With PBE+U, we obtain for Gd2Mo4Si3C3 (space group Cmcm) an E_f of -0.36 eV per atom. With SevenNet-l3i5 (machine-learned potential), we obtain for orthorhombic BiTaK2O6 (space group Amm2, #38) an E_f of -1.87 eV per atom. With r2SCAN+rVV10, we obtain for tetragonal SnCdO2 (space group P4mm, #99) (at 3 GPa) a calculated band-gap energy of 0.39 eV. With DFT (PBEsol), we obtain for rhombohedral LiPF6 (space group R-3, #148) a volume of 10.6 Å^3/atom. With PET-OMAD-S (machine-learned potential), we obtain for ZnSnN2 (space group F-43m) a bulk elastic modulus of 135 GPa. With PW91+SOC, we obtain for rock-salt RbBr (at 2 GPa) a hole effective mass m_h* harmonically averaged over directions of 1.174 m_0. With vdW-DF-C09, we obtain for orthorhombic NiPtCo2 (space group Cmmm, #65) (-2.25% uniaxial strain along [001]) a net magnetization of 1.08 Bohr magnetons per atom. With optB86b-vdW, we obtain for trigonal Al2SrSi2 (space group P-3m1, #164) an E_f of -0.34 eV per atom.